First-principles data

Q: What does SevenNet-l3i5 (machine-learned potential) give for the zinc indium gallium oxide Zn4InGaO7 (space group #194)?
A: The ΔEf is -1.55 eV atom⁻¹.

Task: estimate the GGA-PBEsol result for the calcium bismuth lead nitride Ca6BiPbN2 (space group #225).
Answer: ΔEf -0.97 eV atom⁻¹

Task: estimate the SCAN result for Sn2STe (space group #123) (remark: doubtful: it includes the strain energy of another functional's geometry).
Answer: ΔEf -0.20 eV atom⁻¹

Q: What does r²SCAN give for the yttrium iron silicide YFe2Si2 (space group #139) (remark: doubtful: it includes the strain energy of another functional's geometry)?
A: The ΔEf is -0.51 eV atom⁻¹.

When CdCl2 (R-3m) is measured, the formation enthalpy is -391 kJ/mol (298 K).
Task: estimate the r²SCAN result for the cadmium chloride CdCl2 (space group #60).
Answer: ΔEf -1.32 eV atom⁻¹

Task: estimate the GGA-PBE result for LiNbO3-type ZnGeO3 (space group R3c) (remark: doubtful: it includes the strain energy of another functional's geometry).
Answer: ΔEf -1.45 eV atom⁻¹

Q: What does PBE+U give for the potassium europium gold arsenide K3Eu2AuAs2 (space group #194)?
A: The ΔEf is -0.52 eV atom⁻¹.

Q: What does GGA-PBE give for Nb3GeS4O (space group #187)?
A: The ΔEf is -0.54 eV atom⁻¹.

Q: What does PET-OMat-S (machine-learned potential) give for intermetallic Y2Pt8GaAl (space group #65)?
A: The ΔEf is -0.93 eV atom⁻¹.

Q: What does GGA-PBEsol give for the barium titanium tin selenide Ba2TiSnSe6 (space group #123)?
A: The ΔEf is -1.13 eV atom⁻¹.

Q: What does PET-OMAD-S (machine-learned potential) give for Ga3In3As2Sb4 (space group Cm)?
A: The ΔEf is -0.11 eV atom⁻¹.

Q: What does r²SCAN give for intermetallic CaPd2Cd (space group #225)?
A: The ΔEf is -0.57 eV atom⁻¹.

Task: estimate the PET-OMAD-S (machine-learned potential) result for GaB12C2 (space group #166).
Answer: ΔEf -0.01 eV atom⁻¹

Task: estimate the GGA-PBE result for W2MoS9 (space group Cmmm).
Answer: ΔEf -0.09 eV atom⁻¹

Q: What does GGA-PBE give for the lanthanum scandium indium oxide LaScIn2O6 (space group #155) (remark: doubtful: it includes the strain energy of another functional's geometry)?
A: The ΔEf is -2.36 eV atom⁻¹.

Task: estimate the WC result for the manganese ruthenium platinum carbide Mn6RuPtC2 (space group #123) (remark: doubtful: it includes the strain energy of another functional's geometry).
Answer: ΔEf -0.07 eV atom⁻¹

Task: estimate the GGA-PBEsol result for Pb2SSe (space group #166).
Answer: ΔEf -0.55 eV atom⁻¹

Task: estimate the r²SCAN result for LuAl2GaO6 (space group R3).
Answer: ΔEf -3.05 eV atom⁻¹

Q: What does rev-vdW-DF2 give for Ga2InBN4 (space group #187)?
A: The ΔEf is 0.47 eV atom⁻¹.

Task: estimate the GGA-PBE result for the titanium tantalum silicide TiTaSi2 (space group #187).
Answer: ΔEf -0.37 eV atom⁻¹

Measurements on PtS2 (P-3m1) find a formation enthalpy of -108.8 kJ/mol.
Task: estimate the rev-vdW-DF2 result for PtS2 (space group P-3m1).
Answer: ΔEf -0.53 eV atom⁻¹

Q: What does GGA-PBE give for the titanium tungsten molybdenum silicide TiWMo2Si8 (space group #119)?
A: The ΔEf is -0.43 eV atom⁻¹.

Q: What does r²SCAN give for TaSbO5 (space group #10)?
A: The ΔEf is -2.25 eV atom⁻¹.

Q: What does MACE-MPA-0 (machine-learned potential) give for the lithium silver phosphide Li2AgP (space group #194)?
A: The ΔEf is -0.50 eV atom⁻¹.